{"compound": "ZrV3C4", "space_group": "Pm-3m", "method": "WC", "Poisson's ratio νH in the Hill approximation": 0.220, "isotropic aggregate VP [km s⁻¹]": 9.366, "transverse acoustic velocity vT in polycrystalline form [km s⁻¹]": 5.610, "elastic-constant Debye temperature TD [K]": 861.7}
{"compound": "ordered PdAl0.5Ga0.5Te4", "space_group": "P-1", "method": "DFT (r2SCAN)", "Poisson's ratio νH in the Hill approximation": 0.347, "isotropic aggregate VP [km s⁻¹]": 3.067, "transverse acoustic velocity vT in polycrystalline form [km s⁻¹]": 1.483, "elastic-constant Debye temperature TD [K]": 166.9}
{"compound": "MgHfCu4", "space_group": "F-43m", "method": "hybrid DFT (HSE06)", "Poisson's ratio νH in the Hill approximation": 0.285, "isotropic aggregate VP [km s⁻¹]": 4.724, "transverse acoustic velocity vT in polycrystalline form [km s⁻¹]": 2.591, "elastic-constant Debye temperature TD [K]": 352.2}
{"compound": "TaTiSi2", "space_group": "Amm2", "method": "DFT (PBEsol)", "Poisson's ratio νH in the Hill approximation": 0.274, "isotropic aggregate VP [km s⁻¹]": 6.269, "transverse acoustic velocity vT in polycrystalline form [km s⁻¹]": 3.500, "elastic-constant Debye temperature TD [K]": 473.5}
{"compound": "Re3Ga", "space_group": "Fm-3m", "method": "hybrid DFT (HSE06)", "Poisson's ratio νH in the Hill approximation": 0.374, "isotropic aggregate VP [km s⁻¹]": 4.994, "transverse acoustic velocity vT in polycrystalline form [km s⁻¹]": 2.242, "elastic-constant Debye temperature TD [K]": 309.4}
{"compound": "antiperovskite Sc3CSn", "method": "PET-OMAD-S (machine-learned potential)", "Poisson's ratio νH in the Hill approximation": 0.183, "isotropic aggregate VP [km s⁻¹]": 6.600, "transverse acoustic velocity vT in polycrystalline form [km s⁻¹]": 4.111, "elastic-constant Debye temperature TD [K]": 514.9}
{"compound": "antifluorite magnesium germanide", "method": "DFT (r2SCAN)", "Poisson's ratio νH in the Hill approximation": 0.158, "isotropic aggregate VP [km s⁻¹]": 6.272, "transverse acoustic velocity vT in polycrystalline form [km s⁻¹]": 3.996, "elastic-constant Debye temperature TD [K]": 471.1, "experiment": "Debye temperature = 492 K (single crystal, from elastic constants)"}
{"compound": "cubic aluminum arsenide", "method": "DFT (LDA)", "Poisson's ratio νH in the Hill approximation": 0.270, "empirical-model Hv [GPa]": 6.220, "isotropic aggregate VP [km s⁻¹]": 5.877, "transverse acoustic velocity vT in polycrystalline form [km s⁻¹]": 3.301, "elastic-constant Debye temperature TD [K]": 388.1, "experiment": "Poisson's ratio = 0.27, Vickers hardness = 5 GPa (zincblende), longitudinal speed of sound = 5.7 km/s (approximate, derived from GaAs/AlAs superlattice line frequencies with elastic model, along growth axis, Raman folded acoustic phonons), Debye temperature = 417 K (sphalerite)"}